DFT results

time-dependent r2SCAN gives NbHfC2 [I41/amd] a main peak of electron energy loss by TDDFT of 23.5 eV. G0W0 with spin-orbit coupling gives Ga2InN3 [P61] a calculated band gap of 2.18 eV. DFT (r2SCAN) predicts that the (170) surface of Sc2NbB5 [Cmcm] has a surface energy of 2.96 J/m². rev-vdW-DF2 predicts that SiSeS [Pmmn] has an energy of formation of -0.47 eV per atom. r2SCAN+U gives CrBeB3O7 [R3m] a density of 3.47 g/cm³ and an energy above competing phases of 108 meV/atom. DFT (r2SCAN) predicts that LiAg3 [I4/mmm] (spin-orbit: if heavy) has a resistivity at 300 K of a square wire 8 nm wide in r2SCAN, with any correction for spin-orbit coupling of 13.7 μΩ cm. DFT (r2SCAN) gives the (0001) surface of Mg2NTe [P63/mmc] a work function of 5.97 eV. r2SCAN+rVV10 predicts that Bi4O4I3Cl [Amm2] has a density of 7.75 g/cm³, an energy above competing phases of 12 meV/atom and a cohesive energy of 3.46 eV/atom. DFT (r2SCAN) gives Mg3La2Li(0001) surface [R-3m] a work function of 2.53 eV. r2SCAN with the gap of HSE06, with independent particles predicts that TaLuSr2N4 [P2/c] has a film's extinction coefficient k at 193 nm of 1.14 and a film's refractive index n at 193 nm of 2.33. hybrid DFT (HSE06) gives Y4BaSi3O13 [P63] a calculated least direct gap of 6.24 eV. DFT (r2SCAN) gives PaTa2B3O12 [P-1] a lattice thermal conductivity along a at 300 K by the Boltzmann equation in r2SCAN of 13.98 W/(m K), a lattice thermal conductivity along b at 300 K by the Boltzmann equation in r2SCAN of 12.83 W/(m K), a lattice thermal conductivity along c at 300 K by the Boltzmann equation in r2SCAN of 14.48 W/(m K), a free path beyond which half of the heat is carried at 300 K by the Boltzmann equation in r2SCAN of 108.9 nm, a mean lattice thermal conductivity with one isotope of each element at 300 K by the Boltzmann equation in r2SCAN of 13.67 W/(m K) and a share of the heat-carrying phonons' scattering that is by four-phonon collisions at 300 K by the Boltzmann equation in r2SCAN of 2.6 %. DFT (r2SCAN) gives V2CaO6 [C2/m] an energy of formation of -2.81 eV per atom. When it is measured, the formation enthalpy is -2335.5 kJ/mol (298 K). DFT (r2SCAN) predicts that InCu2Ho2 [P4/mbm] (remark: 4f levels left out) has a calculated band gap of 0.00 eV. r2SCAN+rVV10 predicts that Ga2OCl4 [P-1] has a density of 3.01 g/cm³, an energy above competing phases of 29 meV/atom and a cohesive energy of 3.55 eV/atom. DFT (r2SCAN) gives VTi4SiB2 [I4/mcm] a volume of 13.0 Å³ per atom. hybrid DFT (HSE06) gives SnZnN2 [Pmc21] a least vertical distance from the electrons' band to the next, near its edge, in HSE06, up to 5 eV of 2.53 eV. DFT (r2SCAN) gives CoScB4 [Cmmm] a net moment of 0.00 μB per atom. DFT (r2SCAN) gives MgBe13Te14 [P3] an electronic permittivity by r2SCAN of 6.72. r2SCAN+rVV10 gives Dy2CdTe4 [Fd-3m] a density of 6.44 g/cm³ and an energy above competing phases of 22 meV/atom. DFT (r2SCAN) predicts that V2Mg3O8 [R-3m] has a density of 3.53 g/cm³, an energy above competing phases of 19 meV/atom and a cohesive energy of 5.68 eV/atom. Measurements on V2Mg3O8 (orthorhombic, Cmce) find a density of 3.473 g/cm³ (calculated crystallographic density). r2SCAN+rVV10 gives ErOI [P4/nmm] a volume of 22.9 Å³ per atom. hybrid DFT (HSE06) predicts that Mo2O5Cl2 [Cmc21] has a calculated band gap of 3.15 eV. DFT (r2SCAN) gives TaY3O7 [C2221] a density of 6.35 g/cm³, an energy above competing phases of -12 meV/atom and a cohesive energy of 7.37 eV/atom.